crystal	symmetry	system	method	remark	result
otherwise H-covered Si(001)-2×1	-	band of the Ge-H stretch of GeH bonded to Ge and two Si (one mode per cell) at the reacting site after the step GeH4(g) → GeH3* + H* (at the two atoms of one dimer (bare Ge and bare Ge)), 2.4 nm² cell	rev-vdW-DF2	not checked against measurements; the product may have lower forms	infrared intensity per cell for polarization perpendicular to the surface 20 km/mol
gas-phase dissociative ionization e⁻ + HfCl4(thf) → HfCl3(thf)⁺ + Cl + 2 e⁻	-	thf: tetrahydrofuran	r2SCAN-D4//ωB97X-D3(BJ)	not checked against measurements	0 K thermochemical limit for the reaction 10.48 eV
gas-phase reaction Sr(mmp)2 → Sr(mmp) + mmp	-	mmp: 1-methoxy-2-methyl-2-propoxo	a collision-limit estimate on ωB97M-V//PBE0-D3(BJ)	not checked against measurements	upper-bound log10 k(p→∞) at 200 °C, with k in s⁻¹ -28.3; upper-bound log10 k(p→∞) at 300 °C, with k in s⁻¹ -19.7; upper-bound log10 k(p→∞) at 400 °C, with k in s⁻¹ -13.7
isolated neutral Cd–Ta diatomic system	-	lowest electronic state found, the interaction energy over the bare nuclei's repulsion	scalar-relativistic r2SCAN	not checked against measurements	φ(r = 0.4 Å) 0.0622; φ(r = 0.45 Å) 0.0482; φ(r = 0.5 Å) 0.0379; φ(r = 0.6 Å) 0.0245; φ(r = 0.7 Å) 0.0164; φ(r = 0.8 Å) 0.0109
Si-H-terminated α-cristobalite SiO2(101) (4.9 groups/nm²)	-	reaction Si-H* + MoCl5 → Si-MoCl4* + HCl, 1.63 nm² cell	r2SCAN+rVV10	not checked against measurements	ΔE_rxn (separated reactants → adsorbed products) 0.32 eV; E(separated products) − E(separated reactants) 0.57 eV; gaseous product desorption energy 0.25 eV
gaseous VMe2	-	name: dimethylvanadium	ωB97M-V//ωB97X-D3(BJ)	not checked against measurements	first vertical ionization energy 7.47 eV; adiabatic ionization potential with rearrangement of the cation 6.46 eV; EA_vert 0.38 eV; adiabatic electron affinity (AEA) 0.57 eV; VDE (anion) 0.64 eV
cubic rhodium monohydride	Fm-3m	-	optB88-vdW//rev-vdW-DF2	not checked against measurements	enthalpy of formation 0.1 eV/atom
monoclinic P21/c HfO2 with uncompensated V_O on 3.12% of the O sites	-	stress-free, Hf32O62 cell	HSE06 hybrid DFT	not checked against measurements	shortest axis of the pseudocubic unit cell 5.122 Å; intermediate axis length of the pseudocubic unit cell 5.171 Å; longest edge of the pseudocubic cell 5.294 Å
clean Cu(100)	-	C atom (bonded to 2 H, O and C) of intact adsorbed EtOH, coverage 0.99 per nm²	PBEsol ΔSCF on r2SCAN+rVV10 geometries	not checked against measurements	core-level C 1s binding-energy shift (relative to C bonded to 2 H, O and C in gaseous EtOH, after adding the adsorbate-free surface's work function) -1.19 eV
gaseous InH2Et	-	-	PBE0-D3(BJ)	-	total dipole moment 0.83 D; energy of the highest-lying occupied molecular orbital -7.09 eV; computed HOMO/LUMO gap, ΔEH-L 5.53 eV; E_ZPVE 198.2 kJ/mol; S° at T = 298 K 325 J/(mol K); harmonic vibrational frequency of the most intense IR band 1779 cm-1
bare C54-phase TiSi2(001)	-	reaction [C6H6N]* + MoO2Cl2 → Cl* + [C6H6N]MoO2Cl* at a full inhibitor layer of aniline (bound by aniline → C6H6N* + H*; 4.5 per nm²), 1.57 nm² cell, gas at 10 Pa	transition-state theory on optB88-vdW//r2SCAN+rVV10	not checked against measurements; from a constrained structure, not a true saddle; the slab has a lower form; the top may be a constrained point on the way into the layer; with estimated vibrations	Arrhenius activation energy Ea with the adsorbed state as initial state, T = 400 °C 1.16 eV; common logarithm of the forward reaction rate coefficient (per second, from the adsorbed state) at 400 °C 3.5; log10(k_rev/s⁻¹) at 400 °C -2.7; log10 γ (γ = reaction probability per collision) at 400 °C -10.6
clean W(110)	-	C atom (bonded to 3 H and Si; one of 3 alike) of intact adsorbed SiMe3(OMe), coverage 0.88 per nm²	RPBE ΔSCF on r2SCAN+rVV10 geometries	not checked against measurements; the hole is probably overscreened in this small cell; a charge-transfer final state, so the main line may lie higher	core-level C 1s binding-energy shift (relative to C bonded to 3 H and Si in gaseous SiMe3(OMe), after adding the adsorbate-free surface's work function) 0.14 eV
monoclinic ordered Ga0.125Al0.875N	Cm	C-for-N substitution, an ordered alloy, on the 2a site with 3 Al + 1 Ga neighbours at a mean 1.91 Å	HSE06 hybrid DFT	this charge state isn't settled	C–N nearest-neighbour bond length for charge +4 1.19 Å; C displacement from the ideal lattice site, charge state +4 2.15 Å; C–Al nearest-neighbour bond length for charge +1 1.97 Å; C displacement from the ideal lattice site, charge state +1 0.07 Å; C–Al nearest-neighbour bond length for charge 0 1.94 Å; C displacement from the ideal lattice site, charge state 0 0.04 Å
bare RuAl(110)	-	O atom (bonded to Al and 2 Ru of the surface) of reacted RuO4 (split into O2Ru (on Al and Ru) and 2 × O (on Al and Ru)), coverage 1.00 per nm²	RPBE ΔSCF on r2SCAN+rVV10 geometries	its lab check passed, but had no case like this; other products may be lower	O 1s core-level binding energy (CLBE, Fermi-level reference, aligned to one measured peak) 529.90 eV
hydroxylated bixbyite In2O3(111), with 3.4 bridging OH per nm²	-	band of the O-H stretch of OH bonded to three In (3 modes per cell) at the reacting site before the step O-H* + HfCl4 → O-HfCl3* + HCl, 1.8 nm² cell	rev-vdW-DF2	-	mean bond length ⟨r⟩ of the stretching bonds 0.974 Å
gaseous Co(O2CH)	-	name: (formato)cobalt	ωB97M-V without VV10//ωB97X-D3(BJ)	not checked against measurements	mean static electronic polarizability ⟨α⟩ 6.95 Å3
single adatom of Cu on a one-layer-thick MoSe2 sheet	-	unreacted with the surface	GGA-PBEsol	the same calculation in r2SCAN+rVV10 missed its lab check	energy required to remove the adatom from the surface to vacuum as a free atom 1.63 eV
wurtzite-type AlN with boron substituted on 8.33% of the cation sites	-	(0001) film at +1% biaxial strain, one quasi-random Al44B4N48 cell, lowest unconstrained path found for polarization reversal in 48 formula units	HSE06 on r2SCAN+rVV10 geometries	-	computed band gap Eg (at the transition state) 5.1 eV
an isolated pair of neutral Na and Pt atoms	-	lowest electronic state found, spin-unrestricted	scalar-relativistic ωB97M-V	unlike r2SCAN's	2M_S at R = 0.7 Å 3
zircon (ZrSiO4)	-	interstitial H, charge +1, atom: O with 1 H at 1.00 Å, 1 Si at 1.71 Å and 2 Zr at 2.32 to 2.49 Å, 1.0 Å from the defect	r2SCAN meta-GGA	-	ground-state Bader charge of O -1.48 e; shift in the QTAIM atomic charge of O from its value in the defect-free crystal 0.00 e
the gas-phase dissociative ionization e⁻ + GeF2I2 → GeF2I + I⁺ + 2 e⁻	-	-	B2GP-PLYP-D3(BJ)//ωB97X-D3(BJ)	not checked against measurements	0 K thermochemical limit for the reaction 12.83 eV
gas-phase ligand exchange Cu(iPr-amd) + BH3 → CuH + BH2N(C(CH3)(NCH(CH3)2))(CH(CH3)2)	-	iPr-amd: N,N'-diisopropylacetamidinate	r2SCAN-D4//ωB97X-D3(BJ)	not checked against measurements	298 K enthalpy of the transition structure for elementary step 2 of 2 on the singlet PES relative to infinitely separated reactants -257.3 kJ/mol
gaseous MoHF2⁻	-	quintet, anion of: difluorohydridomolybdenum	r2SCAN-D4//ωB97X-D3(BJ)	-	Eel(S = 1) − Eel(S = 2) 0.48 eV
dissociation of an isolated InH2F molecule into InH2 and F⁻ upon capture of a free electron	-	-	ωB97M-V//ωB97X-D3(BJ)	not checked against measurements	0 K thermochemical limit for the reaction 1.76 eV
low-density amorphous InGaZnO4 (mass density 5.24 g/cm³) containing an H_i defect	-	168-atom sample no. 1	r2SCAN meta-GGA	a learned potential made the glass; the activation energy is too high, to judge by measurements	macroscopic migration barrier, highest saddle on the easiest long-range path minus deepest-site energy, q = +1 1.29 eV
polar orthorhombic (Pca21) HfO2 with La on 12.5% of the cation sites, Ti on 6.25% of the cation sites and compensating vacancies on 3.12% of the O sites	-	stress-free, one quasi-random Hf26La4Ti2O62 cell, single domain, axis 1 the long one and 3 along the polarization as counted from fluorite	r2SCAN+rVV10	not checked against measurements; the polar phase is strongly distorted	piezoelectric tensor element e31 -0.78 C/m2; piezoelectric tensor element e32 -0.55 C/m2; piezoelectric tensor element e15 -0.23 C/m2; piezoelectric tensor element e24 0.42 C/m2
OH-terminated amorphous Al2O3 (7.2 OH nm⁻²)	-	surface O atom (bonded to 3 Al, and to Al of the adsorbate; 1.6 Å below the adsorbate-free surface's top heavy atom) beside reacted AlMe3 (split into C2H6Al (on O) and CH3 (on Al)), coverage 0.90 per nm²	r2SCAN on r2SCAN+rVV10 geometries	one small patch, and a learned potential made the glass; the surface is metastable, as it has a lower form; other products may be lower	ground-state Bader charge of O -1.69 e; Bader charge on core-ionised O, counting the hole's positive charge -0.98 e
tetragonal Lu2PbPd2	P4/mbm	r2SCAN structure	GGA-PBEsol	-	Sharvin conductance per unit area through the (001) plane 0.556 ×10¹⁵ S/m²; Sharvin conductance per unit area through the (100) plane 0.433 ×10¹⁵ S/m²; Sharvin conductance per unit area through the (110) plane 0.431 ×10¹⁵ S/m²; Sharvin conductance per unit area through the (101) plane 0.592 ×10¹⁵ S/m²; Sharvin conductance per unit area through the (111) plane 0.596 ×10¹⁵ S/m²
amorphous Si3N4 with 4.3 NH2 and 4.3 NH per nm²	-	reaction N-H* + Hf(NEtMe)4 → N-Hf(NEtMe)3* + HNEtMe (Hf(NEtMe)4 = tetrakis(ethylmethylamido)hafnium) at a full inhibitor layer of acetic acid (bound by AcOH + NH2* → C2H3O2* + NH3; 4.3 per nm²), less one molecule per cell,, 1.16 nm² cell, gas at 10 Pa	transition-state theory on optB88-vdW//r2SCAN+rVV10	not checked against measurements; crowded by its periodic images; its edge-sharing tetrahedra may be unusually reactive; one patch of a glass that a learned potential made; the slab has a lower form; with estimated vibrations	Arrhenius activation energy Ea with the adsorbed state as initial state, T = 250 °C 1.26 eV; common logarithm of the forward reaction rate coefficient (per second, from the adsorbed state) at 250 °C 1.0
the reaction Ru(cyclo[C(CHCH3)CHCHCHCHCH])* → Ru* + cyclo[C(CHCH3)CHCHCHCHCH]* on Ru(0001)	-	-	harmonic transition-state theory on RPBE//rev-vdW-DF2	-	log10 of the forward rate coefficient in s⁻¹ at 200 °C 7.9; log10 of the forward rate coefficient in s⁻¹ at 300 °C 8.7; log10 of the forward rate coefficient in s⁻¹ at 400 °C 9.2; log10(k_rev/s⁻¹) at 300 °C, per site at unit coverages 5.7
O in a subsurface interstitial site of stepped Ir(211)	-	the most weakly bound atom of an adsorbed layer of 9.6 O atoms/nm² (7 per cell), with the others left on the surface, most stable site 2.15 to 4.3 Å deep	rev-vdW-DF2	-	wavenumber ν̃ of the lowest of three localised oxygen vibrations in a static lattice 624 cm-1; frequency ν of the second stiffest of the three localized O modes with the host held fixed 626 cm-1; highest of the three vibrational frequencies of O (host atoms fixed) 631 cm-1
wurtzite-type Al0.67Sc0.33N with gadolinium substituted on 2.08% of the cation sites	-	stress-free, one quasi-random Al31Sc16GdN48 cell	r2SCAN+rVV10	-	effective coordination number around N 3.8; d_mean(N), bond length 1.953 Å